* an extra N atom in amorphous W4N, mean over cells, at the most stable site: r²SCAN (remark: a learned potential made the glass) N–host nearest-neighbor distance 2.03 Å, CN of N 5